According to MACE-MPA-0 (machine-learned potential), Mg2Sn2PAs3 (Cc) has a Hill-averaged shear modulus G_H of 14.00 GPa, a VRH-averaged elastic modulus E of 38.36 GPa, a highest zone-center phonon frequency of the computed cell of 342.3 1/cm, a ΔE relative to the C2 configuration of 26.09 meV/atom, a Voigt-Reuss-Hill Poisson ratio ν_VRH of 0.370 and a speed of sound (longitudinal, polycrystalline) of 4.080 km s⁻¹.
At the PBE0 level, TiZr₂S₅Se (Cm, #8) shows a theoretical minimum direct band gap of 2.029 eV and a median photon energy of the optical transitions of 5.190 eV.
According to r²SCAN, Na₃CrBr₆ (P3̄1c, #163) (remark: without LO-TO splitting) has an ω_max(Γ) of 277 1/cm.
According to BEEF-vdW, In₂B₂As₃P (Fmm2, #42) has an electronic density of states near the Fermi level (within about 0.2 eV) of 0.024 states/eV per atom.